| Formula | Case | Functional | Remark | log10 of the fractional coverage of physisorbed or chemisorbed intact molecules in equilibrium with the gas at 250 °C, not counting reactions |
|---|---|---|---|---|
| bare tungsten(110) | dichlorobis(cyclopentadienyl)hafnium adsorbed on a full inhibitor layer of butanethiol (bound by BuSH → C4H9S* + ½ H2; 6.1 per nm²), less one molecule per cell,, surface cell area 1.48 nm², p = 10 Pa | transition-state theory on rev-vdW-DF2//r²SCAN+rVV10 | not checked against measurements; the reference layer relaxed to a lower form; with estimated vibrations | -9.3 |